DFT results

As measured, TiIr (phase not stated) has a band gap of 0 eV (a metal, no gap). At the LDA level, TiIr (Cmcm) shows a theoretical band gap of 0.0 eV.

According to HSE06, Pb2AlNbO6 (Fm-3m) has a theoretical band gap of 3.7 eV.